Compound, System, Method, Remark, Result
low-density amorphous InGaZnO4 (5.24 g/cm³), "O atom (bonded to 2 In, 1 Ga and 1 Zn; 2.96 Å from the defect) at an O vacancy holding one H (charge -1; as H on metal; the missing O was bonded to 2 Ga and 1 Zn; nearest metals Zn at 1.5 Å, Ga at 1.7 Å, Ga at 2.1 Å, In at 3.3 Å and In at 3.8 Å)", r²SCAN, "not checked against measurements; a learned potential made the glass; metals trap two of the electrons, and in HSE06 such forms are almost never as stable as charge +1; without the cell's charged background, about 0.2 eV higher per unit of positive charge; with the core hole its sign may differ", O 1s BE shift (initial state only) vs. mean O BE of the defect-free film 0.26 eV; initial-state chemical shift of the O 1s XPS binding energy from the same atom's defect-free value -0.33 eV
"dried a-SiO2 with strained, exposed Si sites and 1.4 free OH/nm²", "GeCl4 adsorbed, in-plane cell area 1.45 nm²", optB88-vdW//r2SCAN+rVV10, not checked against measurements; one patch of a glass that a learned potential made; the slab has a lower form, "adsorption energy of the intact molecule, negative when bound -0.74 eV"
decomposition of surface-bound CCHO to surface-bound CCO and hydrogen adatom on Ru(10-15), -, harmonic transition-state theory on RPBE//rev-vdW-DF2, -, "200 °C forward rate constant, log10(k/s⁻¹) 7.0; 300 °C forward rate constant, log10(k/s⁻¹) 8.2; 400 °C forward rate constant, log10(k/s⁻¹) 8.9; common logarithm of the rate constant of the back reaction in s⁻¹ per site, at 300 °C and unit coverages 6.5"
"Si(100)-(2×1), with one H on each dimer atom", "etch step (*Si)2(*SiH)SiH + HCl(g) → (*Si)2SiHCl + *SiH2 (HCl breaking the Si-Si dimer bond; doped with P; P in place of a subsurface Si, two bonds from the site), 1.18 nm² cell", HSE06-D3(BJ)//r2SCAN+rVV10, "a state is metallic, and so sensitive to the k-mesh; for very heavy doping, and the dopant's effect is uncertain by about 0.1 eV; its electronic state is in doubt; its k-points omit Γ, so the gap may be too wide", calculated thin-slab band gap including surface states with the products adsorbed 0.04 eV
monoclinic hafnium dioxide, K in an interstitial position, r²SCAN, a lower state may be missing, unpaired electron count at charge +1 0.0; unpaired electron count at charge 0 1
bare Mo(110), "surface Mo atom (bonded to 10 Mo, and to 3 C of the adsorbate; 0.1 Å above the adsorbate-free surface's top heavy atom) beside intact adsorbed pyridine, coverage 0.89 per nm²", r2SCAN+rVV10, -, d_min(Mo–Mo) 2.73 angstrom; longest Mo–Mo bond 3.15 angstrom; smallest r(Mo–C) to the adsorbed species 2.20 angstrom; longest Mo–C bond length to the adsorbate 2.54 angstrom
rutile polymorph of TiO2, "monoclinic Cm-phase film, (111) orientation, biaxial strain of -3%", r2SCAN+rVV10, not checked against measurements, fraction of O character at the top of the valence band 0.99; fractional contribution of titanium to the conduction band edge 0.96
bare W(110), "reaction HfI4 → HfI3* + I* at a full inhibitor layer of butanethiol (bound by BuSH → C4H9* + S* + ½ H2; 2.7 per nm²), 1.48 nm² cell, gas at 10 Pa", transition-state theory on rev-vdW-DF2//r2SCAN+rVV10, "not checked against measurements; from a constrained structure, not a true saddle; the inhibitors move aside, over an unknown barrier; the product can fall back, so it assumes a further step that takes 1 s; the top may be a constrained point on the way into the layer; with estimated vibrations", "log10 of the net turnover frequency in s⁻¹ at 150 °C, neglecting competing reactions -2.6; log10 of the net turnover frequency in s⁻¹ at 250 °C, neglecting competing reactions -3.0; log10 of the net turnover frequency in s⁻¹ at 350 °C, neglecting competing reactions -4.7"